Calculated properties

## near-interface F-decorated C_Si defect in the polar-face SiO₂/4H-SiC stack, 5.8 Å deep in 4H-SiC, interface 1, Si-face (0001) 4H-SiC/SiO₂
TASK results
remark: one site in one model; shallow levels aren't counted; includes a wider rearrangement of the stack
stable charge with the Fermi level at the VBM of 4H-SiC: 3 e
stable charge with the Fermi level at the CBM of 4H-SiC: -1 e